{"formula": "TiB2", "sg": "#191", "case": "vacancy-assisted Mo migration, on Ti's site, paired with a vacancy of Ti", "xc": "PBEsol on r2SCAN geometries", "remark": "not checked against measurements; activation energies built on it missed their lab check", "migration barrier (within the (001) plane) [eV]": 7.54, "upper bound on the migration barrier (in all three dimensions) [eV]": 9.86, "top of the highest hop in which the guest moves (above the lowest guest-vacancy pair) [eV]": 7.54}
{"formula": "zinc-blende InP", "sg": "F-43m", "case": "Mg migration by the interstitial mechanism, path: the lowest for long-range travel, charge +2", "xc": "DFT-r2SCAN", "migration barrier [eV]": 1.01}
{"formula": "HfO2", "sg": "Pca21", "case": "H migration by the interstitial mechanism, path: the lowest for long-range travel along one line, charge -1", "xc": "DFT-PBEsol", "remark": "not checked against measurements", "migration barrier [eV]": 0.77, "migration volume (positive if pressure raises the barrier) [Å³]": -2.1, "slope of the migration barrier with tensile biaxial strain in the (001) plane [meV/%]": 102, "slope of the migration barrier with tensile strain under uniaxial stress along [100] [meV/%]": -11}
{"formula": "β-Si3N4", "sg": "#176", "case": "Au_i migration, path: the lowest for long-range travel along one line, charge +1", "xc": "DFT-HSE06", "remark": "not checked against measurements", "migration barrier [eV]": 0.22, "migration volume (positive if pressure raises the barrier) [Å³]": 0.1, "slope of the migration barrier with tensile biaxial strain in the (001) plane [meV/%]": -17, "slope of the migration barrier with tensile strain under uniaxial stress along [100] [meV/%]": -5}